Simulation summary

At the r2SCAN shifted to the HSE06 gap level, Na₂LaHgF₈ [P1̄] shows a computed onset–gap separation (E_onset − E_gap) of 0.27 eV, a direct-transition absorption onset at α = 10 × 10⁴ cm⁻¹ of 2.88 eV, an optical absorption coefficient for vertical transitions at a wavelength of 589 nm of 0.00 per μm and an ideal PCE at 0.5 μm absorber thickness (direct transitions only) of 12.9 %.
According to r2SCAN shifted to the HSE06 gap, CsPdCr₂O₈ [P3̄] has a computed onset–gap separation (E_onset − E_gap) of 0.08 eV, a direct-transition absorption onset at α = 10 × 10⁴ cm⁻¹ of 2.11 eV and an ideal PCE at 0.5 μm absorber thickness (direct transitions only) of 22.1 %.
According to r2SCAN shifted to the HSE06 gap, Ga₃O₃N [P6̄] has a computed onset–gap separation (E_onset − E_gap) of 0.40 eV, a direct-transition absorption onset at α = 10 × 10⁴ cm⁻¹ of 4.73 eV, an optical absorption coefficient for vertical transitions at a wavelength of 589 nm of 0.00 per μm and an ideal PCE at 0.5 μm absorber thickness (direct transitions only) of 5.3 %.
According to r2SCAN+rVV10 shifted to the HSE06 gap, Ba4CeS6 [R-3c] has a computed onset–gap separation (E_onset − E_gap) of 0.28 eV, a direct-transition absorption onset at α = 10 × 10⁴ cm⁻¹ of 2.87 eV, an optical absorption coefficient for vertical transitions at a wavelength of 589 nm of 0.00 per μm and an ideal PCE at 0.5 μm absorber thickness (direct transitions only) of 7.2 %.
According to r2SCAN+U+rVV10 shifted to the HSE06 gap, FePtBr₆ [C2/c] has a computed onset–gap separation (E_onset − E_gap) of 0.06 eV, a direct-transition absorption onset at α = 10 × 10⁴ cm⁻¹ of 2.61 eV, an optical absorption coefficient for vertical transitions at a wavelength of 589 nm of 2.7 per μm and an ideal PCE at 0.5 μm absorber thickness (direct transitions only) of 20.9 %.
At the r2SCAN shifted to the HSE06 gap level, Na₃PuO₄(O₂) [P2₁/c] shows a computed onset–gap separation (E_onset − E_gap) of 0.16 eV, a direct-transition absorption onset at α = 10 × 10⁴ cm⁻¹ of 2.94 eV, an optical absorption coefficient for vertical transitions at a wavelength of 589 nm of 0.00 per μm and an ideal PCE at 0.5 μm absorber thickness (direct transitions only) of 8.9 %.
According to r2SCAN shifted to the HSE06 gap with spin–orbit coupling, AgScTe2 [R3m] has a computed onset–gap separation (E_onset − E_gap) of 0.91 eV, a direct-transition absorption onset at α = 10 × 10⁴ cm⁻¹ of 1.94 eV, an optical absorption coefficient for vertical transitions at a wavelength of 589 nm of 15 per μm and an ideal PCE at 0.5 μm absorber thickness (direct transitions only) of 8.7 %.
According to r2SCAN+U+rVV10 shifted to the HSE06 gap, K2WBr2Cl4 [I4/m] has a computed onset–gap separation (E_onset − E_gap) of 1.07 eV, a direct-transition absorption onset at α = 10 × 10⁴ cm⁻¹ of 2.98 eV, an optical absorption coefficient for vertical transitions at a wavelength of 589 nm of 0.00 per μm and an ideal PCE at 0.5 μm absorber thickness (direct transitions only) of 6.3 %.
According to r2SCAN shifted to the HSE06 gap, Li₂TaO₃ [C2/m] has a computed onset–gap separation (E_onset − E_gap) of 0.57 eV, a direct-transition absorption onset at α = 10 × 10⁴ cm⁻¹ of 2.07 eV and an ideal PCE at 0.5 μm absorber thickness (direct transitions only) of 13.3 %.
At the r2SCAN shifted to the HSE06 gap level, KLi2Bi3S6 [C2/m] shows a computed onset–gap separation (E_onset − E_gap) of 0.57 eV, a direct-transition absorption onset at α = 10 × 10⁴ cm⁻¹ of 3.08 eV, an optical absorption coefficient for vertical transitions at a wavelength of 589 nm of 0.00 per μm and an ideal PCE at 0.5 μm absorber thickness (direct transitions only) of 11.4 %.
At the r2SCAN+U shifted to the HSE06 gap level, BaSr2CoO5 [I4/mcm] shows a computed onset–gap separation (E_onset − E_gap) of 0.07 eV, a direct-transition absorption onset at α = 10 × 10⁴ cm⁻¹ of 1.96 eV, an optical absorption coefficient for vertical transitions at a wavelength of 589 nm of 15 per μm and an ideal PCE at 0.5 μm absorber thickness (direct transitions only) of 24.2 %.
According to r2SCAN shifted to the HSE06 gap, BaSnRuO₆ [P3̄1c] has a computed onset–gap separation (E_onset − E_gap) of 0.05 eV, a direct-transition absorption onset at α = 10 × 10⁴ cm⁻¹ of 2.44 eV, an optical absorption coefficient for vertical transitions at a wavelength of 589 nm of 5.8 per μm and an ideal PCE at 0.5 μm absorber thickness (direct transitions only) of 26.5 %.
According to r2SCAN+rVV10 shifted to the HSE06 gap, Cs2Hg3Sn2S8 [P-1] has a computed onset–gap separation (E_onset − E_gap) of 0.23 eV, a direct-transition absorption onset at α = 10 × 10⁴ cm⁻¹ of 3.44 eV, an optical absorption coefficient for vertical transitions at a wavelength of 589 nm of 0.00 per μm and an ideal PCE at 0.5 μm absorber thickness (direct transitions only) of 5.7 %.
According to r2SCAN+U shifted to the HSE06 gap, Zn₃Ni₂Mn₄O₁₂ [C2/c] has a computed onset–gap separation (E_onset − E_gap) of 0.44 eV, a direct-transition absorption onset at α = 10 × 10⁴ cm⁻¹ of 2.46 eV, an optical absorption coefficient for vertical transitions at a wavelength of 589 nm of 1.4 per μm and an ideal PCE at 0.5 μm absorber thickness (direct transitions only) of 16.2 %.
At the r2SCAN shifted to the HSE06 gap level, Na2IrF6 [P42/mnm] shows a computed onset–gap separation (E_onset − E_gap) of 0.11 eV, a direct-transition absorption onset at α = 10 × 10⁴ cm⁻¹ of 5.70 eV, an optical absorption coefficient for vertical transitions at a wavelength of 589 nm of 0.042 per μm and an ideal PCE at 0.5 μm absorber thickness (direct transitions only) of 5.6 %.
According to r2SCAN+U shifted to the HSE06 gap, Mg₆FeVO₈ [Cmmm] has a computed onset–gap separation (E_onset − E_gap) of 0.36 eV, a direct-transition absorption onset at α = 10 × 10⁴ cm⁻¹ of 5.12 eV, an optical absorption coefficient for vertical transitions at a wavelength of 589 nm of 0.00 per μm and an ideal PCE at 0.5 μm absorber thickness (direct transitions only) of 2.5 %.
At the r2SCAN+rVV10 shifted to the HSE06 gap level, NpOCl₄ [I4/m] shows a computed onset–gap separation (E_onset − E_gap) of 0.19 eV, a direct-transition absorption onset at α = 10 × 10⁴ cm⁻¹ of 2.96 eV, an optical absorption coefficient for vertical transitions at a wavelength of 589 nm of 0.00 per μm and an ideal PCE at 0.5 μm absorber thickness (direct transitions only) of 7.1 %.
At the r2SCAN+rVV10 shifted to the HSE06 gap level, Tl₃Pm₂AcTe₆ [C2/m] (remark: 4f levels left out) shows a computed onset–gap separation (E_onset − E_gap) of 1.11 eV, a direct-transition absorption onset at α = 10 × 10⁴ cm⁻¹ of 2.85 eV, an optical absorption coefficient for vertical transitions at a wavelength of 589 nm of 0.019 per μm and an ideal PCE at 0.5 μm absorber thickness (direct transitions only) of 7.3 %.
According to r2SCAN+rVV10 shifted to the HSE06 gap, AgZnGaSe₃ [Cm] has a computed onset–gap separation (E_onset − E_gap) of 0.18 eV, a direct-transition absorption onset at α = 10 × 10⁴ cm⁻¹ of 2.98 eV, an optical absorption coefficient for vertical transitions at a wavelength of 589 nm of 5.6 per μm and an ideal PCE at 0.5 μm absorber thickness (direct transitions only) of 26.3 %.
At the r2SCAN shifted to the HSE06 gap level, Gd₄N₂S₃ [C2/m] shows a computed onset–gap separation (E_onset − E_gap) of 0.87 eV, a direct-transition absorption onset at α = 10 × 10⁴ cm⁻¹ of 3.53 eV, an optical absorption coefficient for vertical transitions at a wavelength of 589 nm of 0.00 per μm and an ideal PCE at 0.5 μm absorber thickness (direct transitions only) of 5.8 %.
At the r2SCAN shifted to the HSE06 gap level, Cs₂K₃IrO₆ [C2/m] shows a computed onset–gap separation (E_onset − E_gap) of 0.05 eV, a direct-transition absorption onset at α = 10 × 10⁴ cm⁻¹ of 1.34 eV, an optical absorption coefficient for vertical transitions at a wavelength of 589 nm of 3.0 per μm and an ideal PCE at 0.5 μm absorber thickness (direct transitions only) of 26.0 %.
According to r2SCAN+rVV10 shifted to the HSE06 gap, Cs₄PCl [R3̄m] has a computed onset–gap separation (E_onset − E_gap) of 0.44 eV, a direct-transition absorption onset at α = 10 × 10⁴ cm⁻¹ of 1.57 eV, an optical absorption coefficient for vertical transitions at a wavelength of 589 nm of 40 per μm and an ideal PCE at 0.5 μm absorber thickness (direct transitions only) of 11.1 %.
At the r2SCAN+rVV10 shifted to the HSE06 gap level, NbSe₂ICl [P1̄] shows a computed onset–gap separation (E_onset − E_gap) of 0.21 eV, a direct-transition absorption onset at α = 10 × 10⁴ cm⁻¹ of 3.05 eV, an optical absorption coefficient for vertical transitions at a wavelength of 589 nm of 1.5 per μm and an ideal PCE at 0.5 μm absorber thickness (direct transitions only) of 18.1 %.
According to r2SCAN+rVV10 shifted to the HSE06 gap, CdAlSbS [R3m] has a computed onset–gap separation (E_onset − E_gap) of 1.01 eV, a direct-transition absorption onset at α = 10 × 10⁴ cm⁻¹ of 3.26 eV, an optical absorption coefficient for vertical transitions at a wavelength of 589 nm of 1.4 per μm and an ideal PCE at 0.5 μm absorber thickness (direct transitions only) of 16.0 %.
At the r2SCAN+rVV10 shifted to the HSE06 gap level, Tl₃PbIn₃Br₈ [R3̄m] shows a computed onset–gap separation (E_onset − E_gap) of 0.19 eV, a direct-transition absorption onset at α = 10 × 10⁴ cm⁻¹ of 3.27 eV, an optical absorption coefficient for vertical transitions at a wavelength of 589 nm of 0.00 per μm and an ideal PCE at 0.5 μm absorber thickness (direct transitions only) of 15.0 %.
At the r2SCAN+rVV10 shifted to the HSE06 gap level, Ba₂CaSnS₄ [P2/m] shows a computed onset–gap separation (E_onset − E_gap) of 0.58 eV, a direct-transition absorption onset at α = 10 × 10⁴ cm⁻¹ of 3.22 eV, an optical absorption coefficient for vertical transitions at a wavelength of 589 nm of 0.00 per μm and an ideal PCE at 0.5 μm absorber thickness (direct transitions only) of 7.2 %.
According to r2SCAN shifted to the HSE06 gap, NaSr2AlP3 [C2/m] has a computed onset–gap separation (E_onset − E_gap) of 1.05 eV, a direct-transition absorption onset at α = 10 × 10⁴ cm⁻¹ of 2.95 eV, an optical absorption coefficient for vertical transitions at a wavelength of 589 nm of 1.4 per μm and an ideal PCE at 0.5 μm absorber thickness (direct transitions only) of 13.3 %.
According to r2SCAN shifted to the HSE06 gap, Sr₃ZnSb₂O₉ [P3̄m1] has a computed onset–gap separation (E_onset − E_gap) of 0.94 eV, a direct-transition absorption onset at α = 10 × 10⁴ cm⁻¹ of 4.91 eV, an optical absorption coefficient for vertical transitions at a wavelength of 589 nm of 0.00 per μm and an ideal PCE at 0.5 μm absorber thickness (direct transitions only) of 2.9 %.
At the r2SCAN shifted to the HSE06 gap level, Np₂O₂S [P3̄m1] shows a computed onset–gap separation (E_onset − E_gap) of 0.06 eV, a direct-transition absorption onset at α = 10 × 10⁴ cm⁻¹ of 2.23 eV, an optical absorption coefficient for vertical transitions at a wavelength of 589 nm of 2.1 per μm and an ideal PCE at 0.5 μm absorber thickness (direct transitions only) of 20.0 %.
According to r2SCAN+U shifted to the HSE06 gap, V₂(HPO₄)₃(PO₄) [P1] has a computed onset–gap separation (E_onset − E_gap) of 0.13 eV, a direct-transition absorption onset at α = 10 × 10⁴ cm⁻¹ of 3.19 eV, an optical absorption coefficient for vertical transitions at a wavelength of 589 nm of 0.00 per μm and an ideal PCE at 0.5 μm absorber thickness (direct transitions only) of 12.4 %.
At the r2SCAN shifted to the HSE06 gap level, SrAc₂H₄S₂ [I4/mmm] shows a computed onset–gap separation (E_onset − E_gap) of 1.49 eV, a direct-transition absorption onset at α = 10 × 10⁴ cm⁻¹ of 4.07 eV, an optical absorption coefficient for vertical transitions at a wavelength of 589 nm of 0.00 per μm and an ideal PCE at 0.5 μm absorber thickness (direct transitions only) of 1.1 %.
According to r2SCAN+rVV10 shifted to the HSE06 gap, Rb₅NaAs₂ [P6₃/mmc] has a computed onset–gap separation (E_onset − E_gap) of 0.29 eV, a direct-transition absorption onset at α = 10 × 10⁴ cm⁻¹ of 1.59 eV, an optical absorption coefficient for vertical transitions at a wavelength of 589 nm of 17 per μm and an ideal PCE at 0.5 μm absorber thickness (direct transitions only) of 8.8 %.